compound & system & functional & remark & energy barrier with respect to the adsorbed state [eV] & TS energy relative to separated reactants [eV] \\
\hline
amorphous Si3N4 with 4.3 NH2 and 4.3 NH per nm², carrying the product of N-H* + Ru(acac)3 → N-Ru(acac)2* + Hacac & reaction Ru(acac)2* + H2 → RuH(acac)* + Hacac, 2.33 nm² cell & rev-vdW-DF2//r2SCAN+rVV10 & not checked against measurements; a higher saddle may lie on the way; an approximate top, which may be no true saddle; its edge-sharing tetrahedra may be unusually reactive; one patch of a glass that a learned potential made; the slab has a lower form & 1.22 & 1.13 \\